Task: estimate the r2SCAN+U result for MgMnO6Ti2 (space group R3).
Answer: mean vibrational wavenumber of the Mg sublattice 308 cm^-1, mean vibrational wavenumber of the Mn sublattice 196 cm^-1, mean vibrational wavenumber of the Ti sublattice 326 cm^-1 and mean vibrational wavenumber of the O sublattice 442 cm^-1

Q: What does r2SCAN give for Pd2Si (space group Pnma)?
A: The percent change in lattice parameter a per 1% change in volume is 0.33, the axial strain εb (%) at a volume strain of 1% is 0.41 and the per cent change in c-axis length for a unit-cell volume change of 1 per cent is 0.27.

Q: What does r2SCAN give for CsN9Sr (space group C2/c)?
A: The rms atomic displacement of cesium per Cartesian direction at 298 K is 0.160 Å, the rms atomic displacement of strontium per Cartesian direction at 298 K is 0.107 Å and the rms atomic displacement of nitrogen per Cartesian direction at 298 K is 0.144 Å.

Q: What does r2SCAN give for Y2MgIrO6 (space group P21/c) (remark: without LO-TO splitting)?
A: The highest Γ-point phonon frequency is 688 cm^-1.